| Compound | Space group | Case | Theory | Remark | Result |
|---|---|---|---|---|---|
| Rh5Ni2 | I4/mmm | at 4 GPa | GGA-PBEsol | - | magnetic moment 0.1 Bohr magnetons per atom |
| TiSnS₂Te₂ | P3̄m1 | - | r2SCAN+rVV10 | doubtful | electronic density of states near the Fermi level (within about 0.2 eV) 0.663 states/eV per atom |
| Ag₆ZnGa | P4/mmm | - | LDA | - | enthalpy of formation 0.0 eV atom⁻¹ |
| NdCuSi | P4/nmm | - | r²SCAN | - | magnetic moment 1.1 Bohr magnetons per atom |
| Li2YScS4 | P2/m | - | SevenNet-0 (machine-learned potential) | - | G_VRH 21.08 GPa; VRH-averaged elastic modulus E 55.50 GPa; Poisson's ratio from the Hill-averaged bulk and shear moduli 0.316; polycrystalline longitudinal elastic wave velocity v_l 5.137 km/s; transverse wave speed c_T in a polycrystalline solid 2.663 km/s; Debye temperature from elastic wave velocities 331.0 K |
| LaMn2Si2N | Cmmm | +1% uniaxial strain along [100] | GGA-PBEsol | - | distance from N to its farthest first-shell neighbor 1.983 Å; average transverse strain -0.179 % |
| IrIn₂ | Fddd | uniaxial strain ε = -0.75% along [100] | GGA-PBEsol | - | volume 20 Å³/atom |
| In₃GaAs₃Sb | Amm2 | using the In₃GaP₃Sb cell parameters | GGA-PBEsol | - | G_VRH 26.60 GPa; VRH-averaged elastic modulus E 71.65 GPa; Poisson's ratio from the Hill-averaged bulk and shear moduli 0.347; polycrystalline longitudinal elastic wave velocity v_l 4.328 km/s; transverse wave speed c_T in a polycrystalline solid 2.097 km/s; Debye temperature from elastic wave velocities 236.5 K |
| TiSiP | P4/nmm | ε = +1.5% along [110], all other strain components zero | r²SCAN | - | average distance from each atom to its closest neighbor 2.500 Å; shortest Si nearest-neighbour distance 2.395 Å; distance from Si to its farthest first-shell neighbor 2.700 Å |
| WTiTe₄ | Cmm2 | - | HSE | doubtful: it includes the strain energy of another functional's geometry | enthalpy of formation -0.4 eV atom⁻¹ |
| PdCuSn₆ | R3̄ | - | LDA | - | electronic density of states near the Fermi level (within about 0.2 eV) 0.425 states/eV per atom |
| Cs4Se2TeS3 | Cc | P1 order with 62% unlike pairs | PET-MAD-S 1.6 (machine-learned potential) | doubtful: a label or description may not fit the structure that was computed | E_rel (reference: P1 ordering, 75% unlike pairs) -4.197 meV atom⁻¹ |
| Nb₈Ta₃AlMo₄ | Pm3̄m | - | GGA-PBEsol | - | optical reflectance for 589 nm light 61.49 %; refractive index at a wavelength of 193 nm 0.865; imaginary part of the refractive index at 193 nm 2.877 |
| Ta₂Zn | Fmmm | - | r²SCAN | - | unit-cell parameter a 3.564 Å; unit-cell edge length b 4.315 Å; length of lattice vector c 13.14 Å; mass per unit volume 14.05 g cm⁻³; average distance from each atom to its closest neighbor 2.788 Å; shortest Ta nearest-neighbour distance 2.788 Å |
| SrB₆ | Pm3̄m | - | LDA | - | volume 10 Å³/atom |
| NbVReMoB₄ | Amm2 | +1% biaxial strain in (100), no Poisson relaxation | rMS-RPBEl | - | electronic density of states near the Fermi level (within about 0.4 eV) 0.438 states/eV per atom |